Within RPBE, SnAu (#194) (NiAs-type, (0001)[1-100] shear, other stress components relaxed) (remark: the same calculation in r2SCAN missed its lab check) is found to have a theoretical strength in shear τth (first local maximum of the Cauchy stress) of 2.11 GPa. Ti5Si3 (P63/mcm) (Mn5Si3-type structure, in shear on (01-10) along [2-1-10], other stresses relaxed) was studied in RPBE (remark: the same calculation in r2SCAN missed its lab check), where its theoretical strength in shear τth (first local maximum of the Cauchy stress) equals 19.5 GPa. BAs (#216) ((001)[100] shear loading, all other σij = 0) was studied in r2SCAN (remark: this method missed its lab check), where its theoretical strength in shear τth (first local maximum of the Cauchy stress) equals 38.0 GPa and its theoretical strength as a fraction of the shear modulus (τth/μ) equals 0.243.